DFT results

TaSbV2O10 in Pm / PBE (remark: doubtful) / effective mass of electrons 3.26 m_0
Li2SrSnS4 in I-42m, -1.2% uniaxial strain along [100] / PBE (remark: doubtful) / effective mass of electrons 0.65 m_0
Si2CO6 in C222, at p = 2.5 GPa / AM05 / effective mass of electrons 0.69 m_0
GeSiO4 in P6_3, at p = 12 GPa / r2SCAN / effective mass of electrons 0.52 m_0
Tl2CdTiTe4 in I-42m / revPBE (remark: doubtful) / effective mass of electrons 0.42 m_0
TiO2 in Fd-3m / PBEsol / effective mass of electrons 0.90 m_0; vs experiment: TiO2 (anatase, I41/amd): electron mass 1 m_e (approximate)
AlInGa4P4As2 in Cm / r2SCAN (remark: doubtful) / effective mass of electrons 0.30 m_0
Ag2TaNbO6 in R-3, +2% strain applied along the [0001] axis / PBEsol / effective mass of electrons 0.44 m_0